Formula & Space group & Theory & Total magnetic moment per atom [μB per atom] \\
\hline
NiCr$_{2}$S$_{4}$ & C2/m, No. 12 & WC & 0.6 \\
Ti$_{3}$RuCoCu & I4/mmm, No. 139 & r2SCAN & 0.1 \\